DFT results

We ran HSE06 on r2SCAN geometries on an O atom (bonded to 1 In, 1 Ga and 2 Zn; 3.99 Å from the defect) at interstitial H (charge -1; as a hydroxyl; nearest metals Ga at 2.4 Å, Zn at 2.5 Å, Ga at 3.1 Å, Ga at 3.6 Å and Zn at 3.6 Å) in amorphous InGaZnO4 of low density (5.24 g/cm³) (remark: such values missed their lab check; a learned potential made the glass; it may ionize in a larger cell; metals trap two of the electrons, and in HSE06 such forms are almost never as stable as charge +1; includes a lasting rearrangement of the glass) and found that its oxygen-17 quadrupolar coupling C_Q is -2.00 MHz.
We ran PBE0-D3(BJ)//ωB97X-D3(BJ) on the reactant complex of the gas-phase oxidative addition Ru(tmm)(CO)2 + HI → RuH(tmm)I(CO)2 (singlet; tmm: trimethylenemethane) (remark: not checked against measurements) and found that its H − H(separated reactants) at 298 K is -81.4 kJ/mol.
We ran HISS on a Ge dangling bond (backed by two Ge and one O) with P in place of the Ge near the interface of Al2O3 on Ge(001) (0.2 Å into the Ge from interface 2, the lower (001) face of Ge against Al2O3) (remark: one site in one model; not checked against measurements) and found that its passivation reaction energy (negative if exothermic) exchanging atoms with black P and Ge (Fermi level at mid-gap of Ge) is -0.55 eV.
We ran r2SCAN+rVV10 with PBEsol's Born charges and ε∞ on perovskite-phase SrTiO3 (film orientation: (110), biaxial strain: 0%, space group: R3c, axes: pseudocubic with a ≤ b, single domain, fixed strain, 0 K) (remark: this method missed its lab check; a very soft mode makes the permittivity uncertain normal to the film; functionals disagree over twofold along one direction; functionals disagree on how polar it is; the cell is polar, so this may be a frozen ferroelectric's response; its symmetry isn't settled; omits the quantum motion that keeps real SrTiO3 non-polar) and found that its lower bound on the mean static permittivity is 400, its lower bound on the static permittivity normal to the film is 340, its lower bound on the static permittivity along a is 390, its lower bound on the static permittivity along b is 370 and its lower bound on the static permittivity along c is 460.
We ran DFT-PBEsol on rutile TiO2 ((111) film strained 25% of the way to the lattice of RhO2, space group Imma) (remark: not checked against measurements; its symmetry isn't settled) and found that its calculated band gap is 1.9 eV.
When an arsenic interstitial defect (As_i) in tetragonal germanium oxide is calculated with G0W0 from r2SCAN + r2SCAN relaxation energies (remark: a lower state may be missing; the guest may have taken a host atom's site; an unsure finite-size correction; the host's gap may be too narrow; not converged with the cell's size; not checked against measurements), the (5+/3+) defect level above the top of the valence band is 1.93 eV.
We ran r2SCAN+rVV10 on GeH4 adsorbed on fluorinated monoclinic HfO2(001), with 7.6 bridging F per nm² (coverage 0.95 per nm², intact) (remark: one of several forms of this termination; the surface is metastable, as it has a lower form) and found that its net QTAIM charge of the adsorbate is 0.07 e and its vacuum level shift upon adsorption is -0.46 eV.
When a surface O atom (bonded to Si, and to Hf of the adsorbate; 0.3 Å below the adsorbate-free surface's top heavy atom) beside the adsorbed product of the step O-HfCl(OH)2* + H2O → O-Hf(OH)3* + HCl (earlier: HfCl4 binds at O-H and loses Cl as HCl, then H2O replaces the grafted group's Cl with OH, releasing HCl (twice)) on α-cristobalite SiO2(101) slab with single (Q3) silanols at a coverage of 4.9 nm⁻² (surface concentration Γ = 0.61 nm⁻²) is calculated with PBEsol ΔSCF on r2SCAN+rVV10 geometries (remark: its lab check passed, but had no case like this; the product may have lower forms), the oxygen 1s ionisation energy referred to the adsorbate-free surface's vacuum level after calibration against a single measured line is 537.21 eV and the ΔBE(O 1s) vs. the substrate peak is -0.73 eV.
When the splitting of CH3NH2* into CH3* and NH2* on the NbSi2(10-12) surface with silicon as the outermost layer is calculated with r2SCAN+rVV10//rev-vdW-DF2 (remark: the same calculation in rev-vdW-DF2 missed its lab check; the surface itself rearranges), the activation energy from the adsorbed reactant is 1.70 eV.
We ran DFT-HSE06 on a Y atom (bonded to 6 O at 2.14 to 2.45 Å; 3.6 Å into the amorphous Y2O3 from the interface) in a stack of amorphous Y2O3 on amorphous SiO2 (remark: one small model of the interface) and found that its IAO partial charge on Y in the ground state is 1.27 e.
We ran r2SCAN + T-matrix and Boltzmann transport on a substitutional yttrium impurity at the indium site (Y_In) in indium(III) arsenide (InAs) (1e20 neutral defects per cm³ at 300 K, in the relaxation time approximation) (remark: this method missed its lab check; the host's gap nearly or wholly closes in this functional) and found that its phonon frequency at 50% thermal conductivity accumulation is 0.96 THz and its phonon MFP Λ at κ_cum/κ_L = 50% is 250 nm.
When an inhibitor layer of butanoic acid (bound by nPrCOOH → C4H7O* + O* + ½ H2) on clean (110) surface of molybdenum (supercell area of 1.54 nm²) is calculated with rev-vdW-DF2//r2SCAN+rVV10 (remark: r2SCAN+rVV10 missed its lab check on layers' densities and losses; the first product reacted further), the number of molecules per unit area at saturation (until sites run out or further molecules gain over 1.9 eV less than the first) is 3.9 molecules per nm².